Task: estimate the r2SCAN+rVV10 result for PbC<sub>10</sub>N<sub>2</sub>H<sub>8</sub>Br<sub>2</sub> [C2/m].
Answer: formation enthalpy -0.1 eV/atom

Task: estimate the r2SCAN result for sodium chromium sulfide (NaCr<sub>3</sub>S<sub>5</sub>) [C2/m].
Answer: formation enthalpy -1.1 eV/atom

Task: estimate the r2SCAN result for nickel indium protactinium sulfide (NiInPaS<sub>3</sub>) [Cmcm].
Answer: formation enthalpy -1.2 eV/atom

Task: estimate the r2SCAN+rVV10 result for Cs<sub>2</sub>TiBr<sub>4</sub>Cl<sub>2</sub> [C2/m].
Answer: formation enthalpy -1.9 eV/atom